Simulation summary

At the r²SCAN level, ZnSe (space group F-43m) doped with I to 1.4×10²¹ cm⁻³ (6.25% substitution of Se) (periodic neutral impurities, r2SCAN lattice of the undoped host, spin-orbit coupling neglected) (remark: not checked against measurements) shows a n/ND of 1. At the LAK on r²SCAN geometries level, SiC (polytype 3C, space group F-43m, dopant Se, C-site dopant occupancy 6.25%, concentration 3.0×10²¹ cm⁻³) (periodic neutral impurities, r2SCAN lattice of the undoped host, spin-orbit coupling neglected) (remark: not checked against measurements) shows a n/ND of 2. At the LAK on r²SCAN geometries level, R3m InGaZnO4 with F substituted for 1% of the O atoms (4.9×10²⁰ cm⁻³) (Ga and Zn each in their own layers, supercell of neutral dopants, 3m dopant site with 1 Ga and 3 Zn nearest neighbors, lattice constants from undoped r2SCAN, SOC not included) (remark: not checked against measurements; another form is close in energy, and other methods may prefer it) shows a n/ND of 1. At the r²SCAN level, GaAs (F-43m) with Hf replacing 1.56% of the Ga atoms (3.4×10²⁰ cm⁻³) (periodic neutral impurities, r2SCAN lattice of the undoped host, spin-orbit coupling neglected) (remark: not checked against measurements; one dopant per cell can't show mixed charge states; dopant states pin the Fermi level, so the carrier count is an estimate) shows a n/ND of 0.05.